Calculated properties

- RhPtAg (P2/m, no. 10), 1 + 1 superlattice: DFT (PBEsol) volume 14.9 Å³/atom
- Ir4In3Pb3 (P2/m, no. 10), 1 + 1 superlattice: HSE06 hybrid DFT formation energy -0.01 eV/atom